Simulation summary

PBE predicts that a Ge_Al center (next to 6 Al, 2 Cu, 2 Mo and 2 W) in WMoCuAl5 in P4/mmm (10% Ge) has a density of states within about 0.4 eV of the Fermi level of 0.244 states/eV per atom.

PBE0@PBE predicts that In3AlGaN5 in Cm has a calculated band gap of 2.04 eV.